Computed values

wurtzite GaN in P63mc, Cd on Ga's site next to S on N's site, charge 0, Cs symmetry; PBEsol at r2SCAN's lattice; ⟨d(S–Ga)⟩ over 3 Ga neighbors of the defect S: 2.222 Å